The Va_{Ni}^{×} defect in ZnNi4Sc in F-43m, No. 216 (24 atoms per supercell, pure elements as reference) was studied in r²SCAN, where its formation enthalpy equals 1.6 eV.